With r2SCAN+U, we obtain for Mn2O3Br (Pnma) an elastic stiffness constant C44 of 76.6 GPa, an elastic stiffness constant C55 of 43.3 GPa and an elastic stiffness constant C66 of 32.2 GPa.
Calculations on HfTi2CuN (P4/mmm) with r2SCAN yield a DOS(E_F) (with SOC) of 0.54 per eV per atom and a cohesion energy calculated with SO coupling of 5.65 eV per atom.
Calculations on V6Ru5Rh (C2/m) with r2SCAN yield a largest sphere-integrated spin magnetic moment of 0.67 Bohr magnetons.
Calculations on Rb4K2In2O5 (C2/m) with r2SCAN yield an electron DOS mass m_de of 0.86 m_e, an effective DOS N_c (T = 300 K) of 2e+19 cm^-3, an energy distance from the lowest conduction band to the next of 1.50 eV, a hole effective mass of 2.0 m_e, a hole density-of-states effective mass of 6.8 m_e and an effective density of states for holes at T = 300 K of 4.4e+20 cm^-3.
Experimentally, Zn2(AsO4)(OH) (P-1) has a density of 4.55 g/cm³ (paradamite, measured specific gravity). With r2SCAN, we obtain for Zn2(AsO4)(OH) (P-1) a modulus of elasticity in shear of 31.8 GPa, a modulus of elasticity in tension of 82.5 GPa, a Poisson's ratio ν of 0.30, a calculated density of 4.59 g cm⁻³, a bulk modulus of 60.3 GPa and a universal anisotropy index A^U of 1.1.
Calculations on Au6GaGe (P-1) with r2SCAN yield an interband part of Im ε(ω) at a photon energy of 3 eV of 12 and an interband part of Im ε(ω) at a photon energy of 5 eV of 5.6.
With r2SCAN, we obtain for Sc4AuAlC2 (P-6m2) an unscreened intraband plasma energy of 3.23 eV, a minimum unscreened ħω_p over polarizations of 1.06 eV, a lowest plasmon energy ħω_pl of 4.84 eV, a photon-energy span of the clear window above the plasmon of 0.00 eV, a solar absorptivity of the opaque material of 49 % and a fraction of daylight transmitted by a 10-nm-thick film of 26 %.
Calculations on K3Tl3PtO8 (R-3m) with r2SCAN yield an E(VB) − E(VB−1) of 0.00 eV.
With r2SCAN, we obtain for ScTa2Al4 (I4/mmm) an E_form of -0.4 eV per atom.
Calculations on LaMgMnSi2 (I-4m2) with r2SCAN (remark: metallic, and in good metals electrons carry most of the heat) yield a B/G of 1.25, a speed of longitudinal sound waves of 5.96 km/s, a transverse sound velocity of 3.71 km/s, an average sound speed v_avg of 4.09 km/s, a Debye temperature θ_D of 449 K and a minimum lattice thermal conductivity κ_min of 1.0 W m-1 K-1.
With r2SCAN+rVV10, we obtain for Mg3ZnBr8 (R-3m) a theoretical bandgap energy of 3.8 eV.
Calculations on Nb2Ru5SnB2 (P4/mbm) with r2SCAN yield an electronic density of states at the Fermi level N(E_F) of 0.32 per eV per atom.
With r2SCAN, we obtain for CaZr2N3 (Immm) a mean ε2 over 800–2500 nm (interband only, no Drude term) of 6.6.
Calculations on GdScH2Br4 (P-6m2) with r2SCAN+rVV10 yield an average volume per atom of 21 A^3/atom.
Calculations on TlScP2S7 (C2) with r2SCAN+rVV10 yield a centroid of the occupied S 3p PDOS (E_VBM = 0) of -2.34 eV.
With r2SCAN+U, we obtain for La4NiCo3O12 (P-1) a La 5d orbital occupancy per atom of 1.1, a centroid of the occupied La 5d PDOS (E_VBM = 0) of -3.20 eV, a La 4f orbital occupancy per atom of 0.2, a centroid of the occupied La 4f PDOS (E_VBM = 0) of -2.26 eV, a Ni 3d orbital occupancy per atom of 8.1 and a centroid of the occupied Ni 3d PDOS (E_VBM = 0) of -3.11 eV.
With r2SCAN, we obtain for Co2Al9 (P21/c) a B_0 of 116 GPa.
Calculations on AgMgPt2O6 (Cmmm) with r2SCAN yield an average volume per atom of 12 A^3/atom.
Calculations on copper(I) dicyanamide (CuC2N3) (Cmcm) with r2SCAN+rVV10 yield an effective mass of holes in the c direction of 0.53 m_e, an effective mass of holes in the a direction of 3.1 m_e and a hole effective mass along b of 14 m_e.
With r2SCAN, we obtain for Hf6Ru5Ir (Immm) an average Bader volume per Hf atom of 12.7 Å3, an average Bader volume per Ru atom of 20.7 Å3 and an average Bader volume per Ir atom of 23.2 Å3.
Calculations on C6H15NO4 (C2) with r2SCAN+rVV10 yield a band gap pressure coefficient of -19.4 meV/GPa, a theoretical ∂E_g/∂(ln V) of 0.30 eV, a theoretical derivative of the smallest direct gap with respect to ln V of 0.75 eV and a bulk modulus of 15.7 GPa.
Calculations on TlCdVF6 (Imma) with r2SCAN+U yield an absolute value of the spin moment μ_S at the V site (SOC included) of 1.51 Bohr magnetons.
Calculations on BaPd3Au2 (P6/mmm) with r2SCAN yield a CIELAB lightness L* of 77, a color coordinate a* of 3, a b* coordinate in CIELAB colour space of -2 and a C* value in CIELAB color space of 3.
With r2SCAN, we obtain for Y2Ni12Si7 (P-6) a hyperbolic bandwidth of 0.00 eV and a mean ε2 over 800–2500 nm (interband only, no Drude term) of 46.